When Ca-site Ti in scheelite-type calcium molybdate (1-in-4 replacement) is calculated with r²SCAN, the a is 5.152 Å, the unit-cell parameter c is 11.07 Å, the average distance from the dopant site to its 8 nearest neighbors is 2.274 Å and the volumetric strain based on volume per atom is -5.903 %.

We ran GGA-PBEsol on CdHgZn3Se5 (space group No. 8) and found that its a is 7.107 Å, its unit-cell parameter b is 4.113 Å, its unit-cell parameter c is 17.11 Å, its calculated density is 6.059 g/cm³, its average distance from each atom to its closest neighbor is 2.493 Å and its average distance from Zn to its 4 nearest neighbors is 2.474 Å.

We ran r²SCAN on stannite copper cadmium germanium selenide and found that its a is 5.779 Å and its unit-cell parameter c is 11.07 Å. Experimentally, it has a = 5.747 Å (α, stannite type).

We ran r²SCAN on Si-site vanadium in Li2CdSiS4 (space group No. 82) (1-in-4 replacement) and found that its a is 5.631 Å, its unit-cell parameter c is 10.63 Å, its average distance from the dopant site to its 4 nearest neighbors is 2.215 Å and its volumetric strain based on volume per atom is 1.033 %.

When Ga substituting for Zn (site 1 of 3) in CdHg2Zn3S6 (space group P3m1) (1 in 12) is calculated with r²SCAN, the a is 3.973 Å, the unit-cell parameter c is 19.94 Å, the average distance from the dopant site to its 4 nearest neighbors is 2.367 Å and the volumetric strain based on volume per atom is 0.741 %.

When Mo-site La in vanadyl molybdate (space group No. 85) (1-in-4 replacement) is calculated with GGA-PBEsol, the a is 6.658 Å, the unit-cell parameter c is 4.302 Å, the average distance from the dopant site to its 4 nearest neighbors is 2.281 Å and the volumetric strain based on volume per atom is -0.634 %.

When a (110) thin film of TiNiCuAl (≈8-Å-thick layer) is calculated with GGA-PBEsol, the a is 4.163 Å, the unit-cell parameter b is 5.888 Å, the average distance from each atom to its closest neighbor is 2.472 Å and the z_max − z_min of the atomic positions is 6.348 Å.

We ran r²SCAN on Nb3B2 (space group No. 127) and found that its a is 6.207 Å and its unit-cell parameter c is 3.294 Å. In experiments on it, a = 6.185, c = 3.281 Å (U3Si2 type).